First-principles data

We ran SevenNet-0 (machine-learned potential) on a neutral Ti vacancy in TiVN (P3m1) (27-atom cell, from the pure elements) and found that its formation enthalpy is 3.7 eV.